When the (010) surface of Ta<sub>3</sub>Mo<sub>2</sub> [Fmmm, No. 69] (4.6 Å thick layer) is calculated with MACE-MPA-0 (machine-learned potential), the surface energy is 2.42 J/m^2.